Calculated properties

## V_O in a-In-Sn-Zn-O (In:Sn:Zn = 1:1:1)
r²SCAN results
remark: a learned potential made the glass; not checked against measurements
standard deviation over sites of the lowest single-hop barrier (charge +2, the vacancy moves): 0.31 eV

## cubic boron nitride, substitutional Mg impurity at the B site neighboring a substitutional Mg impurity at the B site, most stable geometry for each charge state
HSE results
remark: not checked against measurements
transition level above the valence band top at a hydrostatic volume change of -1.5% (0/-1): 0.536 eV
transition level above the valence band top at a hydrostatic volume change of +1.5% (0/-1): 0.506 eV
transition level above the valence band top at -2% biaxial strain in the (001) plane in the most favourable orientation (0/-1): 0.458 eV
transition level above the valence band top at +2% biaxial strain in the (001) plane in the most favourable orientation (0/-1): 0.332 eV
transition level above the valence band top at -1% strain under uniaxial stress along [110] in the most favourable orientation (0/-1): 0.453 eV
transition level above the valence band top at +1% strain under uniaxial stress along [110] in the most favourable orientation (0/-1): 0.460 eV

## Ta(CH$_{3}$O)$_{4}$(NH$_{2}$) adsorbed on the nitrogen-terminated (10-11) face of epsilon-phase TaN
rev-vdW-DF2 results
remark: this method missed its lab check; a bond is so stretched that an adsorbate may be little more than its pieces; some starts fell apart, so it may be short-lived
formation energy (against Ta(s), CH4(g), H2O(g), NH3(g) and H2(g)): -3.42 eV

## gaseous InMe(Me-amd), name: (N,N'-dimethylacetamidinato)(methyl)indium
G0W0@ωB97X-D3(BJ)//ωB97X-D3(BJ) results
remark: not checked against measurements
binding energy of occupied level 19 (counted from the highest, with levels of like energy grouped): 22.6 eV
binding energy of occupied level 20 (counted from the highest, with levels of like energy grouped): 23.2 eV
binding energy of occupied level 21 (counted from the highest, with levels of like energy grouped): 23.3 eV
binding energy of occupied level 22 (counted from the highest, with levels of like energy grouped): 23.4 eV
binding energy of occupied level 23 (counted from the highest, with levels of like energy grouped): 23.7 eV
binding energy of occupied level 24 (counted from the highest, with levels of like energy grouped): 26.4 eV

## CH$_{2}$C(CH)NH(ads) → CH$_{2}$C(CH)N(ads) + H(ads) on Al/Cu-terminated θ-CuAl$_{2}$(101)
rev-vdW-DF2 results
N-H distance in the transition state (breaking bond): 1.49 Å
magnitude of the transition state's imaginary frequency (rigid slab): 1263 cm-1
net Bader charge on the adsorbate in the transition state: -2.88 e
zero-point correction to the forward barrier: -0.21 eV

## ZnTe (F-43m), Cl on Te's site, net spin 1 μB at charge 0 and 0 μB at charge -1
DD-r²SCAN + one-dimensional multiphonon theory with HSE06 coupling results
remark: one charge is never the lowest (negative U); one vibration describes it poorly; such values missed their lab check badly, and real capture can be far faster
direct multiphonon capture cross-section at 300 K (electron capture at charge 0): 1.6e-16 cm²

## alpha-alumina (R-3c), substitutional Ag impurity at the Al site, overall spin moment 1 μB when the defect charge is +1, 2 μB when it is 0
r²SCAN results
remark: such energies were too low in their lab check
vertical emission energy if radiative (electron capture at charge +1): 5.23 eV
vertical photoionization energy (electron release from charge 0): 7.06 eV
vertical emission energy if radiative (hole capture at charge 0): 0.09 eV
vertical photoionization energy (hole release from charge +1): 1.92 eV

## tetragonal (P42/nmc) Hf$_{0.5}$Zr$_{0.5}$O$_{2}$ co-doped with 6.25 at.% Al and 6.25 at.% P (cation basis), 0 GPa, Hf$_{14}$Zr$_{14}$Al$_{2}$P$_{2}$O$_{64}$ quasirandom supercell, single configuration
r²SCAN+rVV10 results
remark: the tetragonal cell is distorted, and is tetragonal only on average
effective coordination number of P: 4.0
mean bond length of P: 1.560 Å
effective coordination number of O: 2.9
mean bond length of O: 2.035 Å

## MeOH adsorbed on bare tetragonal SrTiO3(001), TiO2-ended, coverage 0.83 per nm², intact
r²SCAN+rVV10 results
remark: the real surface's reconstruction is left out
shortest bond from adsorbate O to surface Ti: 2.16 Å
largest change in C-O bond length on adsorption: 0.022 Å
largest change in O-H bond length on adsorption: 0.009 Å
largest change in C-H bond length on adsorption: -0.005 Å

## hafnon (hafnium silicate), substitutional Mn impurity at the Si site
DD-RSH-CAM results
remark: this method missed its lab check
lowest stable charge: -2 e

## SiGe (F-43m) with V on 3.12% of the Ge sites (7.3×10²⁰ cm⁻³), ordered alloy, periodic array of neutral dopants, at the undoped r2SCAN lattice, no spin-orbit coupling
TASK on r²SCAN geometries results
remark: not checked against measurements
Fermi level below the valence band edge (undoped host with as many holes in jellium): 0.329 eV

## single interstitial K atom in a-Ni$_{55}$W$_{45}$, inserted into the largest voids, then relaxed, average over sites
PBEsol on r²SCAN geometries results
remark: not checked against measurements; a learned potential made the glass
solution energy (against bulk K): 5.38 eV

## monoclinic P21/c Hf$_{0.5}$Zr$_{0.5}$O$_{2}$ with 3.12% anion-site N doping and 1.56% of O sites vacant for charge compensation, ε$_{xx}$ = ε$_{yy}$ = -2% referred to the polar phase's (001) plane, this phase's own lowest-energy orientation, one SQS realization, Hf$_{16}$Zr$_{16}$O$_{61}$N$_{2}$
r²SCAN results
remark: not checked against measurements
mean static permittivity (at fixed strain): 17.9
static permittivity normal to the film (at fixed strain, with its long axis along the film's normal and its twofold axis in the film's plane): 15.8
mean optical permittivity: 4.81
lowest principal static permittivity (at fixed strain): 15.4
middle principal static permittivity (at fixed strain): 19.0
highest principal static permittivity (at fixed strain): 19.4

## HfSi$_{2}$ (hafnium disilicide) (Cmcm), freestanding 0.47-nm-thick (110)-oriented thin film, 8-layer slab, Si-terminated on both sides, outermost Si–Si interlayer spacing 0.38 Å before relaxation, transport along [001] at 300 K
PBEsol on rescaled r²SCAN geometries results
remark: not checked against measurements
ballistic conductance per width (Fermi level shifted by -0.2 eV): 3.73 G₀/nm
ballistic conductance per width (Fermi level shifted by -0.1 eV): 3.99 G₀/nm
ballistic conductance per width (Fermi level shifted by +0.1 eV): 5.12 G₀/nm
ballistic conductance per width (Fermi level shifted by +0.2 eV): 5.02 G₀/nm

## amorphous SiOC (9 at.% C, no H, modeled as Si$_{42}$C$_{10}$O$_{64}$), reaction Si-O + CH3OH → Si-OCH3 + H-O of one molecule with one Si-O bond, for one 1.67 Å Si–O bond chosen for its low-energy transition state, attacked Si coordinated by 4 O, leaving O by 2 Si, Si–O–Si angle 133°
r²SCAN+rVV10 results
remark: this method missed its lab check on reaction energies; the glass is a bond-switching model
free energy of reaction (each gas at 1 bar, 25 °C): -1.16 eV
free energy of reaction (each gas at 1 bar, 400 °C): -0.55 eV
free energy of reaction (each gas at 1 bar, 900 °C): 0.22 eV

## amorphous phase of In-Ga-Zn-O with 2:3:1 cation stoichiometry, O atom (bonded to 1 In and 3 Ga at 1.86 to 2.31 Å), no defects, quench #8
r²SCAN with semicore states results
remark: such values missed their lab check; a learned potential made the glass
quadrupole coupling C_Q of ¹⁷O: 3.32 MHz

## amorphous phase of In-Ga-Zn-O with 2:1:2 cation stoichiometry, Zn atom (bonded to 4 O; 3.67 Å from the defect) at an O vacancy (charge +2; the missing O was bonded to 1 In, 1 Ga and 2 Zn; nearest metals Ga at 2.1 Å, Zn at 2.4 Å, In at 2.6 Å, Zn at 2.8 Å and In at 3.1 Å)
r²SCAN results
remark: such values missed their lab check; a learned potential made the glass; includes a lasting rearrangement of the glass
quadrupole coupling C_Q of ⁶⁷Zn: 23.8 MHz
field-gradient asymmetry η: 0.22

## O-site N near the a-SiO$_{2}$/a-InGaZnO$_{4}$ interface, layer: amorphous InGaZnO$_{4}$, distance from interface 1: 6.5 Å, bonded atoms: 1 Ga + 1 In + 1 Zn
TASK results
remark: one site in one model; the glass itself may hold the carrier; includes a wider rearrangement of the stack; a lower state of another sort isn't counted; not converged with the cell's size; an unsure charge correction; the same calculation in HSE06 missed its lab check
transition level above valence band of amorphous InGaZnO4 (+5/+4): 0.99 eV

## prereaction complex for the ligand exchange CrO$_{2}$Cl$_{2}$(g) + AlI$_{3}$(g) → CrO$_{2}$ClI(g) + AlClI$_{2}$(g), spin-zero state
ωB97X-D3(BJ) results
Cr-Cl distance (bond that the reaction breaks): 2.08 Å
Cr-Cl Mayer bond order (bond that the reaction breaks): 1.14
Al-I distance (bond that the reaction breaks): 2.47 Å
Al-I Mayer bond order (bond that the reaction breaks): 1.15
Cr-I distance (bond that the reaction forms): 3.98 Å
Cr-I Mayer bond order (bond that the reaction forms): 0.07

## first transition structure for solution-phase (water) scission of the Si–N linkage of Si(NH$_{2}$)(OH)$_{2}$–N(SiH$_{3}$)$_{2}$, a silicon nitride cluster model, by OH⁻ with N(CH$_{3}$)$_{4}$⁺, 3 further explicit waters, etchant at 1 mol/L, its parts already together, associative path; at this point: Si-O forms
ωB97M-V/SMD//B3LYP-D4 results
Si-N Wiberg bond order (bond to the leaving group): 0.65
intrinsic atomic orbital charge on the central Si: 1.78 e
intrinsic atomic orbital charge on the leaving N: -1.33 e
Si-O Wiberg bond order (forming bond): 0.20

## fluorinated (001)-oriented m-HfO$_{2}$ slab with 7.6 bridge-bonded F atoms per nm², O atom (bonded to C, and to Hf of the surface) of intact adsorbed HCOOH, surface coverage 0.95 nm⁻²
PBEsol ΔSCF on r²SCAN+rVV10 geometries results
remark: not checked against measurements; one of several forms of this termination; the surface is metastable, as it has a lower form
core-level O 1s binding-energy shift (relative to O bonded to C in gaseous HCOOH): -0.28 eV

## the reaction SiH3CH3* → CH3* + SiH3* on Si-terminated tetragonal WSi2(112) precovered with 6.4 Br per nm², 1.24 nm² cell
r²SCAN+rVV10//rev-vdW-DF2 results
remark: the same calculation in rev-vdW-DF2 missed its lab check on clean surfaces' barriers; the surface itself rearranges; the layer has a lower arrangement that the search missed; the layer rearranges into a higher form than its reference, and a lower one may exist; only an estimate, as no saddle converged
activation barrier from the adsorbed reactant: 2.66 eV

## scission of surface-bound CCHCHC(O)CCHCHC into surface-bound CCHCHCCO and CHCHC on Pt(111)
rev-vdW-DF2 results
remark: not checked against measurements
reaction energy (each species adsorbed separately): -0.23 eV

## Si(OH)$_{3}$-OH(aq) hydrolysis via Si–O scission, associative mechanism, in pure water, 6 extra water molecules treated explicitly
PBE0-D3(BJ)/SMD//B3LYP-D4 results
remark: this method missed its lab check
Gibbs energy of the reactant complex relative to the separated reactants (25 °C): 0.0 kJ/mol
Gibbs energy of the first intermediate relative to the separated reactants (adduct, 25 °C): 67.4 kJ/mol
Gibbs energy of the second transition state relative to the separated reactants (2 H transfers, 25 °C): 70.9 kJ/mol
Gibbs energy of the second intermediate relative to the separated reactants (adduct, 25 °C): 55.2 kJ/mol
Gibbs energy of the third transition state relative to the separated reactants (Si-O breaks, 25 °C): 56.0 kJ/mol
Gibbs energy of the product complex relative to the separated reactants (25 °C): 4.2 kJ/mol

## HI adsorbed on Mo(110) precovered with 2.3 (EtCp) per nm², 1.75 nm² cell
optB88-vdW//rev-vdW-DF2 results
remark: the same calculation in rev-vdW-DF2 missed its lab check on clean surfaces; an adsorbed state may be short-lived; only a state on top of the layer, and a chemisorbed one may have been missed
adsorption energy (negative if bound): -0.37 eV

## outward F diffusion at Cu(100), the most weakly bound atom of an adsorbed layer of 10.2 F atoms/nm² (6 per cell), with the others left on the surface, from its most stable site 2.15 to 4.3 Å deep to that on the surface
RPBE on rescaled rev-vdW-DF2 geometries results
remark: not checked against measurements; a host atom moved far off its site; metastable, as a structure with a displaced host atom lies lower; a lower route may have been missed; the saddle leads to a state with another adatom moved; not the effective barrier, as the route passes a lower minimum that would trap the atom
energy of the saddle point relative to the starting site (without zero-point energy): 0.04 eV

## CdF$_{2}$ (111) surface, reaction Cd(Me2amd)* + F* → Cd vacancy + CdF(Me2amd)(g) (Me2amd = N,N'-dimethylacetamidinate) at a top Cd atom (originally bonded to 7 F), surface area of 1.50 nm² per cell
rev-vdW-DF2//r²SCAN+rVV10 results
remark: not checked against measurements; a state may be metastable
desorption energy of the etch product: 3.52 eV

## amorphous Ga-Zn oxide (Ga:Zn = 1:1), Ga atom (neighbours O at 1.85, 1.89 and 1.93 Å; H at 2.03 Å; nearest metal Zn at 2.95 Å; 1.92 Å from the defect) with the most spin in its sphere at an O vacancy holding one H (charge 0; as H on metal; the missing O was bonded to 3 Ga; nearest metals Ga at 1.9 Å, Ga at 2.0 Å, Ga at 2.4 Å, Zn at 2.9 Å and Zn at 3.4 Å)
HSE06 on r²SCAN geometries results
remark: not checked against measurements; a learned potential made the glass; it may ionize in a larger cell; this method's Ga and In couplings were 30 to 70% too small in two measured radicals; the isotropic part lacks core polarization; this form is never the stable one in HSE06
isotropic ⁶⁹Ga hyperfine coupling: 3526 MHz
principal ⁶⁹Ga hyperfine value (smallest in size): 3466 MHz
principal ⁶⁹Ga hyperfine value (middle in size): 3467 MHz
principal ⁶⁹Ga hyperfine value (largest in size): 3646 MHz

## amorphous phase of In-Ga-Zn-O with 1:3:2 cation stoichiometry, O atom (bonded to 1 Ga and 3 Zn; 3.65 Å from the defect) at an O vacancy (charge 0; the missing O was bonded to 2 Ga and 1 Zn; nearest metals Ga at 1.5 Å, Ga at 1.6 Å, Zn at 1.9 Å, Ga at 3.5 Å and Zn at 3.5 Å)
HSE06 on r²SCAN geometries results
remark: such values missed their lab check; a learned potential made the glass
quadrupole coupling C_Q of ¹⁷O: 4.13 MHz

## an O vacancy in amorphous In-Ga oxide (In:Ga = 1:2), 180-atom sample no. 4
HSE06 + transition-state theory with r²SCAN prefactors results
remark: a learned potential made the glass; not checked against measurements; corrected for the glass's own relaxation
log10 of the defect's diffusivity in cm²/s (at 100 °C, Fermi level at the conduction band minimum, with trapping at charge 0): -20.2
log10 of the defect's diffusivity in cm²/s (at 200 °C, Fermi level at the conduction band minimum, with trapping at charge 0): -16.0
log10 of the defect's diffusivity in cm²/s (at 300 °C, Fermi level at the conduction band minimum, with trapping at charge 0): -13.4
log10 of the defect's diffusivity in cm²/s (at 400 °C, Fermi level at the conduction band minimum, with trapping at charge 0): -11.5

## InP (indium phosphide), substitutional Pt impurity at the In site, most stable geometry for each charge state
HSE results
remark: the spin is unsure
change in formation energy at a hydrostatic volume change of -1.5% (charge 0): -88 meV
change in formation energy at a hydrostatic volume change of +1.5% (charge 0): 84 meV
change in formation energy at -2% biaxial strain in the (001) plane in the most favourable orientation (charge 0): -112 meV
change in formation energy at +2% biaxial strain in the (001) plane in the most favourable orientation (charge 0): 103 meV
change in formation energy at -1% strain under uniaxial stress along [110] in the most favourable orientation (charge 0): -27 meV
change in formation energy at +1% strain under uniaxial stress along [110] in the most favourable orientation (charge 0): 26 meV

## lone rhenium adatom on suspended monolayer 1H-WSe$_{2}$ with one oxygen dopant replacing an Se atom of the upper face, at the preferred binding site
r²SCAN+rVV10 results
remark: a lower state that displaces an atom of the sheet isn't counted
height above the sheet's mid-plane: 1.31 Å
Bader charge of Re: 0.48 e
Hirshfeld moment of Re: 0.17 μB
net spin moment: 1 μB
shortest Re-O distance: 1.98 Å
shortest Re-W distance: 2.27 Å